Calculated properties

Within r2SCAN on r2SCAN+rVV10 geometries, a Zn atom (in HOZn; bonded to O, and to 3 O of the surface) of the adsorbed product of the step O-ZnEt* + H2O → O-Zn(OH)* + C2H6 (earlier: ZnEt2 binds at O-H and loses Et as C2H6) on amorphous InGaZnO4 with 6.9 OH per nm² (coverage 0.86 per nm²) (remark: one small patch, and a learned potential made the glass; the surface is metastable, as it has a lower form; the product may have lower forms) is found to have a Bader atomic charge q(Zn) in the electronic ground state of 1.29 e, a Bader atomic charge q(Zn) in the core-hole final state, hole charge counted of 1.89 e and an adsorbate Bader electron gain in the core-hole state (overstates charge transfer) of 0.34.
A surface Zn atom (bonded to 4 O; 1.6 Å below the surface's top heavy atom; one of 8 alike) of hydroxylated wurtzite ZnO(10-10), with 3.0 terminal OH, 3.0 bridging OH and 3.0 H2O per nm² was studied in r2SCAN on r2SCAN+rVV10 geometries, where its Bader atomic charge q(Zn) in the electronic ground state equals 1.28 e, its Bader atomic charge q(Zn) in the core-hole final state, hole charge counted equals 1.88 e and its max–min spread in initial-state Zn 2p3/2 chemical shifts among like atoms equals 0.07 eV.